Calculated properties

Compound; Space group; System; Method; Remark; Result
Pd3Au3Cu3In2Sn; P-1; -; PBEsol; -; "density 12.73 g/cm³; mean distance to the nearest neighbour 2.750 Å; lattice constant a 5.518 Å; lattice constant b 5.633 Å; lattice constant c 6.898 Å; mean distance from In to its 12 nearest neighbours 2.818 Å"
Rb₂KTlI₄; P2/m; -; N12; without LO-TO splitting; top optical phonon 102 cm-1
Zr₄NiRu; I422; -; PBEsol; without LO-TO splitting; top optical phonon 214 cm-1
Mg2ZnCdTi2O8; Imm2; -; r²SCAN; without LO-TO splitting; top optical phonon 734 cm-1
SrCa₃Rh; Pm3̄m; -; BEEF-vdW; -; "Poisson's ratio (Hill average) 0.253; longitudinal speed of sound in a polycrystal 4.006 km/s; transverse speed of sound in a polycrystal 2.303 km/s; elastic Debye temperature 228.2 K"
InAl₂P₂Sb; I4̄m2; -; SCAN; -; energy of formation -0.4 eV/atom
BeZn₅O₆; P31m; -; r²SCAN; -; mean electron mass 0.26 m_e
Rh₂Au₃; I4/mmm; -; PET-OMat-S (machine-learned potential); -; energy of formation 0.2 eV/atom
TiCo₂Ge; I4/mmm; -; LDA; -; calculated band gap 0.0 eV
RbCdSbF₆; P312; -; r²SCANh; -; calculated band gap 4.8 eV
MgHgS₂; R3̄m; P = 6 GPa; LDA; -; calculated smallest direct gap 1.635 eV
Ba₄SrTe₅; R3̄m; -; PBEsol; without LO-TO splitting; top optical phonon 144 cm-1